Computed values

r2SCAN+rVV10 run on a single Pt adatom on Ir(111) under 3% of biaxial tension (remark: the program warned about an electronic state) finished: shortest interatomic distance to Ir at the equilibrium adsorption site (lowest in energy) = 2.50 Å, adatom z coordinate at its ground-state site, with the clean surface's topmost atom at z = 0 = 1.72 Å, Bader charge at the preferred adsorption site = -0.18 e, magnitude of the Hirshfeld atomic spin population N↑ − N↓ of the adatom at the minimum-energy site = 0.00 Bohr magnetons